Simulation summary

Task: estimate the PBE+D3(BJ) result for a two-dimensional crystal of GeSe2 (space group P-3m1) (2 layers).
Answer: E_vac − EF 5.52 eV

Q: What does r2SCAN+D3(BJ) give for Sb replacing Sn in α-SnO (space group P4/nmm) (6.25% Sb)?
A: The cell parameter a is 3.789 Å, the cell length c is 4.681 Å, the average distance from the dopant site to its 4 nearest neighbors is 2.103 Å and the relative change in volume per atom is -2.427 %.

Task: estimate the PBEsol result for a neutral missing Ga atom (4-fold site) in inverse spinel Ga2MgO4 (space group Imma) (28-atom cell, from the pure elements) (remark: doubtful: it includes the strain energy of another functional's geometry).
Answer: E_form 10.02 eV

Q: What does HSE06 give for a sheet of HfPtS4?
A: The calculated bandgap energy is 1.69 eV.

Task: estimate the PBE result for the scandium indium nitride Sc2InN3 (space group Immm).
Answer: cell volume per atom 12.0 Å³ per atom

Q: What does LDA give for a neutral missing Hf atom (site 1 of 3) in ordered Hf0.5Zr0.5N (space group Pm) (24-atom cell)?
A: The density of electronic states g(E) within roughly 0.4 eV on either side of the Fermi level is 0.261 states/eV per atom.

Q: What does r2SCAN give for a neutral In-on-Sb antisite in AlInNSb (space group P3m1) (36-atom cell, from the pure elements)?
A: The E_form is 0.77 eV.

Task: estimate the PET-OMat-S (machine-learned potential) result for intermetallic TiNbMn4 (space group P63mc).
Answer: elastic tensor component C44 49.99 GPa and maximum zone-centre vibrational frequency of the computational cell 334.8 1/cm